1. Ba2In2MnO6 in I4/mmm, No. 139: GGA-PBEsol largest spin moment on one atom 3.594 μB